DFT results

r²SCAN+U gives RuNiAgF6 [P-31c, trigonal] a mean phonon frequency (Ag) of 87 cm-1, a mean phonon frequency (Ni) of 222 cm-1, a mean phonon frequency (Ru) of 241 cm-1 and a mean phonon frequency (F) of 296 cm-1.
r²SCAN+rVV10 gives Al2MnTe4 [I-4, tetragonal] a vibrational free energy (50 K) of 28 meV/atom, a vibrational free energy (100 K) of 22 meV/atom, a vibrational free energy (200 K) of -1 meV/atom, a vibrational free energy (298 K) of -36 meV/atom, a vibrational free energy (600 K) of -185 meV/atom and a vibrational free energy (1000 K) of -442 meV/atom.